Calculated properties

| formula | space group | functional | result |
|---|---|---|---|
| Sc2Ga3Si2 | C2/m | DFT-r2SCAN | stiffness coefficient c46 0.7 GPa |
| LaYRuCu | F-43m | DFT-r2SCAN | imaginary part of the dielectric constant due to interband transitions at 3 eV 15; imaginary part of the dielectric constant due to interband transitions at 5 eV 7.0 |
| NaLiCoO3 | C2/c | r2SCAN+U | NN Co–O separation 1.71 angstrom; NN Li–O separation 1.94 angstrom; NN Na–O separation 2.51 angstrom |
| SrMgPdSi2 | I-4m2 | DFT-r2SCAN | ρλ along the worst axis 18.4 ×10⁻¹⁶ Ω m² |
| Ba2MnZrSe5 | Cmc21 | r2SCAN+rVV10 | largest local spin moment inside an integration sphere 4.13 μ_B; E(best non-AM order) − E(best AM order) -34 meV per magnetic atom |
| WNi5Cu2 | I4/mmm | DFT-r2SCAN | D(EF) 0.84 per eV per atom |
| Ti2FePt | P4/mmm | DFT-r2SCAN | net spin moment 0.0 μB per atom |
| BaNiF6 (barium hexafluoronickelate(IV)) | R-3m | r2SCAN+U | G 25.2 GPa; Young's modulus 66.2 GPa; Poisson's ratio ν 0.31; calculated density 4.78 g/cm3; hydrostatic bulk modulus 58.5 GPa; Ranganathan–Ostoja-Starzewski anisotropy index 0.84 |
| IF3 | Pnma | r2SCAN+rVV10 shifted to the HSE06 gap | refractive index for 589 nm light polarised parallel to the a-axis 1.65; refractive index along the b axis at 589 nm 1.98; n (E ∥ c, λ = 589 nm) 1.79 |
| LiFeMo2O8 | P-1 | r2SCAN+U | ⟨q_Bader⟩(Li) 0.92 e; ⟨q_Bader⟩(Fe) 2.02 e; ⟨q_Bader⟩(Mo) 2.80 e; ⟨q_Bader⟩(O) -1.07 e |
| Cs2BaTa6O3Br15 | P-31c | r2SCAN+rVV10 | net spin moment 0.0 μB per atom |
| TaNbPt2Ga2 | Pm | DFT-r2SCAN | conduction-band effective mass 0.24 m0 |
| CsZnPO4 | Pnma | DFT-r2SCAN | ΔEf -2.3 eV atom⁻¹ |
| HfFe3B2 | P6/mmm | DFT-r2SCAN | energy width ΔE of the hyperbolic window 0.00 eV; mean imaginary part of the interband dielectric function from 800 to 2500 nm 32 |
| UGeSe | I4/mmm | DFT-r2SCAN | unscreened plasma energy of the conduction electrons 1.55 eV; lowest bare plasma energy over all polarisations 0.92 eV; position of the lowest plasmon resonance 17.76 eV; solar absorptance αs (opaque) 53 %; VLT (10 nm film) 42 %; energy width ΔE of the hyperbolic window 0.00 eV |
| Y4Ag3In | R-3m | DFT-r2SCAN | stiffness coefficient c11 108 GPa; stiffness coefficient c12 55.2 GPa; stiffness coefficient c13 44.9 GPa; stiffness coefficient c33 116 GPa; stiffness coefficient c44 24.8 GPa; stiffness coefficient c14 -9.7 GPa |
| Rb2KAs2Cl9 | P321 | r2SCAN+rVV10 | conduction-band density-of-states effective mass 1.6 m0; effective conduction band density of states (300 K) 5.1e+19 cm^-3; CB1–CB2 separation 0.19 eV; effective hole mass 1.1 m0; density of states effective mass of holes 1.7 m0; effective density of states at the valence band edge at 300 K 5.3e+19 cm^-3 |
| Pd2AuZn9 | P4/mmm | DFT-r2SCAN | ΔEf -0.3 eV atom⁻¹ |
| C12H22O4Pb (lead caproate) | P-1 | r2SCAN+rVV10 | ΔEf -0.4 eV atom⁻¹ |
| MnMo6Te6 | C2/m | r2SCAN+rVV10 | degree of spin polarization of the current -24 % |
| PH4I | P4/nmm | r2SCAN+rVV10 shifted to the HSE06 gap | n(0) 2.03; electronic dielectric constant 4.14; refractive index at 589 nm 2.11; Δn(λ → ∞) 0.034; birefringence at 589 nm 0.038; Abbe number 20 |
| CsHgPuSe3 | Cmcm | r2SCAN+rVV10 | Vzz at the Cs nucleus 4.51 ×10²¹ V/m²; EFG asymmetry parameter η at the Cs site 0.01; magnitude of CQ(Cs) 0.374 MHz; position of the highest-frequency peak in the cesium NQR spectrum 0.080 MHz |
| Rb8Sb2Se | Immm | r2SCAN+rVV10 | NN Rb–Se separation 3.40 angstrom; nearest-neighbour Rb–Rb distance 3.61 angstrom; NN Rb–Sb separation 3.72 angstrom |
| Bi2O2S (bismuth oxysulphide) | Pnnm | DFT-r2SCAN | S 3p orbital occupancy per atom 4.9; DOS-weighted average of E − E_VBM over occupied S 3p states -1.19 eV |
| LiPd5Tl2 | I4/mmm | DFT-r2SCAN | volume-normalised absorption cross-section of a small spherical particle in water over 400–700 nm 19 μm²/μm³; volume-normalised absorption cross-section of a small spherical particle in water over 700–1350 nm 3.5 μm²/μm³ |
| CeSb3S6 | P2_1/m | r2SCAN+rVV10 | hull distance 10 meV per atom; cohesive energy (E_coh) 3.96 eV atom⁻¹; calculated density 4.59 g/cm3; formation energy with SOC -0.831 eV atom⁻¹ |
| C6H2Cl4 | P21/c | r2SCAN+rVV10 | hull distance 159 meV per atom; cohesive energy (E_coh) 4.80 eV atom⁻¹; calculated density 1.98 g/cm3 |
| KNaRuO4 | P2_1/m | DFT-r2SCAN | ΔEf -1.4 eV atom⁻¹ |
| HfZrCoSi2 | C2/m | DFT-r2SCAN | ⟨q_Bader⟩(Hf) 1.55 e; ⟨q_Bader⟩(Zr) 1.35 e; ⟨q_Bader⟩(Co) -0.79 e; ⟨q_Bader⟩(Si) -1.06 e |
| C14H16N2S | P-1 | r2SCAN+rVV10 shifted to the HSE06 gap | n(0) 1.77; electronic dielectric constant 3.12; refractive index at 589 nm 1.80; Δn(λ → ∞) 0.185; birefringence at 589 nm 0.210; Abbe number 27 |
| Ca3Pd7Ag2 | R-3m | DFT-r2SCAN | unscreened plasma frequency 3.48 eV; vF,rms 4.99 ×10⁵ m/s; ρ·λ 21.5 ×10⁻¹⁶ Ω m²; plasma frequency along the direction where it is lowest 2.88 eV; maximum plasma frequency 3.74 eV; resistivity × MFP along the best axis 18.9 ×10⁻¹⁶ Ω m² |
| RhPdPt2 | P4/mmm | DFT-r2SCAN | ρλ along the worst axis 7.30 ×10⁻¹⁶ Ω m²; degree of spin polarization of the current 0.0 % |